[r2SCAN + SOC] TlLu2F7 (space group Cmmm): spin splitting ΔEVB = 0.00 meV, linear spin-splitting coefficient for holes = 0.00 eV Å, spin-splitting energy ΔE (CB) = 0.00 meV, coefficient α of the linear-in-k spin splitting in the conduction band = 0.00 eV Å
[r2SCAN+rVV10] cesium cobalt neptunium sulfide CsCoNpS3 (space group Cmcm), 237Np nuclear gamma resonance (NGR) spectrum: isomer shift at Np nuclei (NpAl2 standard) = 2 mm/s